[PBEsol on HSE06 geometries] monoclinic ZrO2 [P21/c], Mo on Zr's site, charge -1, spin 3/2, about C1 symmetry, nucleus: O with 2 Zr at 2.04 to 2.08 Å and 1 Mo at 2.06 Å, 2.06 Å from the atom with the most spin: isotropic ¹⁷O HFCC = 0.43 MHz, electron–nuclear dipolar coupling constant T for ¹⁷O (A∥ = A_iso + 2T) = 1.76 MHz, atomic spin population (Voronoi partitioning) = 0.077 electrons
[PBEsol on HSE06 geometries] α-alumina [R3̄c, #167], Au_Al, charge -1, spin 1/2, about C1 symmetry, nucleus: O with 3 Al at 1.81 to 1.93 Å and 1 Au at 2.05 Å, 2.05 Å from the atom with the most spin: isotropic ¹⁷O HFCC = -34.5 MHz, electron–nuclear dipolar coupling constant T for ¹⁷O (A∥ = A_iso + 2T) = -19.2 MHz, atomic spin population (Voronoi partitioning) = 0.113 electrons
[r2SCAN on HSE06 geometries] monoclinic hafnium oxide, Ta_Hf–Sr_Hf pair, charge 0, spin 1/2, about C1 symmetry, nucleus: O with 1 O at 2.08 Å and 4 Hf at 2.19 to 2.46 Å, 2.08 Å from the atom with the most spin (remark: in a test radical the isotropic part was over 25% off the all-electron value): isotropic ¹⁷O HFCC = -99.0 MHz, electron–nuclear dipolar coupling constant T for ¹⁷O (A∥ = A_iso + 2T) = -67.6 MHz
[r2SCAN on HSE06 geometries] ordered Hf₀.₅Zr₀.₅O₂ [Pc, #7], Hᵢ–Y_Hf pair, polar orthorhombic phase, Hf and Zr in alternate (001) planes, charge +1, spin 1/2, about C1 symmetry, nucleus: O with 2 Zr at 2.11 to 2.16 Å, 1 O at 2.34 Å and 1 Y at 2.38 Å, with the most spin (remark: in a test radical the isotropic part was over 25% off the all-electron value): isotropic ¹⁷O HFCC = -76.0 MHz, electron–nuclear dipolar coupling constant T for ¹⁷O (A∥ = A_iso + 2T) = -83.8 MHz